CoGa2F9 in No. 12 was studied in r2SCAN+U, where its net magnetic moment μ equals 0.00 μ_B/atom.
V5O4(PO4)2 in No. 2 was studied in r2SCAN+rVV10, where its net magnetic moment μ equals 0.00 μ_B/atom.
Within r2SCAN+U, BaV6O12 in No. 87 (remark: the magnetic order is undecided) is found to have a net magnetic moment μ of 0.42 μ_B/atom.
CsGdCl4 in No. 2 was studied in r2SCAN, where its net magnetic moment μ equals 1.17 μ_B/atom.
Within r2SCAN+rVV10, CaBiI3 in No. 12 is found to have a net magnetic moment μ of 0.00 μ_B/atom.
Na3YCu2Se4 in P21/m was studied in HSE06, where its net magnetic moment μ equals 0.00 μ_B/atom.
TlHg4F5 in No. 8 was studied in PBE, where its net magnetic moment μ equals 0.00 μ_B/atom.
Within r2SCAN, PbThO3 in No. 11 is found to have a net magnetic moment μ of 0.00 μ_B/atom.
Within r2SCAN+rVV10, Rb2CuSbCl6 in No. 225 is found to have a net magnetic moment μ of 0.00 μ_B/atom.
Within r2SCAN, Rh2BeAl in P4/mmm is found to have a net magnetic moment μ of 0.00 μ_B/atom.
NaAgPO4 in Pccm was studied in r2SCAN, where its net magnetic moment μ equals 0.00 μ_B/atom.
Cs2CrF4 in No. 12 was studied in r2SCAN+U, where its net magnetic moment μ equals 0.00 μ_B/atom.
YZnSn in No. 194 was studied in r2SCAN, where its net magnetic moment μ equals 0.00 μ_B/atom.
TaVO4 in No. 14 was studied in r2SCAN+rVV10, where its net magnetic moment μ equals 0.00 μ_B/atom.
Within PBE, C15 TaV2 is found to have a net magnetic moment μ of 0.00 μ_B/atom.
GdFeTiO5 in No. 55 was studied in r2SCAN+U, where its net magnetic moment μ equals 0.00 μ_B/atom.